* gas-phase reaction CH2F2 → CH2F + F: optB88-vdW//PBE0-D3(BJ) (remark: not checked against measurements) enthalpy change for the reaction at 298 K 504.2 kJ mol⁻¹
* carbon (#227), Cu at a substitutional site, within the relaxation time approximation at 300 K, 1 × 10^20 defects per cm^3, each with charge -1 and 2 unpaired electrons, no scattering by free carriers: r²SCAN + T-matrix and Boltzmann transport (remark: this method missed its lab check on dopants that give free carriers; leaves out scattering by the defect's spin or reorientation; rough, as its spin state depends on the k-points) phonon frequency at 50% cumulative lattice thermal conductivity 10 THz, phonon mean-free-path threshold below which 50% of heat conduction occurs 120 nm
* Si0.5Ge0.5(100)-(2×1), with one Cl on each dimer atom, surface Si atom (bonded to Cl, Si and 2 Ge; 2.1 Å below the surface's top heavy atom; one of 2 alike): HSE06 ΔSCF on r²SCAN+rVV10 geometries (remark: one random arrangement of the alloy) vacuum-referenced Si 2p3/2 core-level binding energy calibrated against one experimental peak 106.21 eV, XPS chemical shift of Si 2p3/2 from the substrate component 0.77 eV
* initially clean Ru(0001) after adsorption of 11.9 Cl atoms per nm², reaction 1/2 Cl2(g) → Cl(surface), A = 0.76 nm² per surface cell: r²SCAN+rVV10 (remark: this method missed its lab check) average reaction energy from zero to this coverage -2.05 eV, average reaction energy from 7.9 per nm² to this coverage -1.18 eV
* IGZO (#10), Ga-site vanadium, Ga and Zn ordered in rows, charge +1, spin 1/2, about Cs symmetry, nucleus: Ga with 4 O at 1.85 to 1.87 Å, 3.23 Å from the atom with the most spin: HSE06 ⁶⁹Ga nuclear quadrupole coupling eQV_zz/h 6.65 MHz, asymmetry of the EFG tensor 0.41, Voronoi spin population of the atom 0.000 electrons
* Rh(CH2CHCHCH2)Cp adsorbed on Rh(211): rev-vdW-DF2 (remark: this method missed its lab check) formation energy (against Rh(CH2CHCHCH2)Cp(g)) -3.84 eV, formation energy relative to Rh(s), CH4(g) and H2(g) 7.05 eV
* 4H-silicon carbide, pair made of a Si-site vacancy and a Si-site vacancy, both defect sites at hexagonal (h) Si positions, net magnetization 6 μB in charge state -2 and 5 μB in charge state -3, with charge state -2 in a metastable structure: HISS (remark: the same atoms are lower as another defect; the spin is unsure; the pair isn't bound at some charges) mass-weighted displacement ΔQ between charge states -2 and -3 0.94 amu^½ Å, maximum displacement of any atom between the q = -2 and q = -3 geometries 0.09 Å
* SiO2/Si(001) stack (structure 2), O vacancy with added H (charge -1; 1.1 Å into the Si from the interface; nearest its centre are H at 1.5 Å, Si at 1.6 Å and Si at 1.7 Å) in a stack: PBEsol on HSE06 geometries (remark: atoms' shifts narrowly missed their lab check; one small model of the interface; the passivant doesn't stay bonded at the defect) initial-state Si 2p XPS shift produced by the defect at a single atomic site 3.0 Å from its center -0.52 eV, defect-induced initial-state O 1s binding-energy shift averaged over 2 atoms 3.2 Å from the defect center -0.27 eV, initial-state Si 2p XPS shift produced by the defect at a single atomic site 3.3 Å from its center -0.15 eV, initial-state Si 2p XPS shift produced by the defect at a single atomic site 3.5 Å from its center -0.29 eV, initial-state Si 2p XPS shift produced by the defect at a single atomic site 4.0 Å from its center -0.35 eV, initial-state Si 2p XPS shift produced by the defect at a single atomic site 4.2 Å from its center -0.12 eV
* gas-phase reaction SiCl3F → SiCl2F + Cl: ωB97M-V//PBE0-D3(BJ) enthalpy change for the reaction at 298 K 475.1 kJ mol⁻¹
* the third transition state in the aqueous oxidation of the Si-Si bond of Si(OSiH3)(SiH3)2-SiH3 (a cluster model of silicon under its native oxide) by HO2⁻, 3 further explicit waters, etchant at 1 mol/L, multistep oxidation; at this point: Si-O forms, Si-Si breaks and O-O breaks: ωB97M-V/SMD//B3LYP-D4 Wiberg bond index (WBI) for the Si-Si bond to the departing group 0.67, IAO charge on the central Si atom 0.72 e, IAO atomic charge on the departing Si atom 0.26 e
* rutile TiO2, (110) film clamped to the lattice of RuO2, space group Cmm2, the ideal rutile cell's axes a ≤ b, single domain at 0 K and fixed strain: LDA (remark: the same calculation in r2SCAN+rVV10 missed its lab check; the cell is polar, so this may be a frozen ferroelectric's response; undoped rutile TiO2 comes out much too soft) smallest eigenvalue of the static dielectric tensor 93.3, principal static dielectric constant ε_2 (ε_1 ≤ ε_2 ≤ ε_3) 104, largest principal component of the total (electronic + ionic) static dielectric tensor 159
* c-boron arsenide, Ta at an interstitial site: DD-RSH-CAM (remark: a lower state may be missing; a charge may not be stable; this method missed its lab check) q_max (stable charge states) 2 e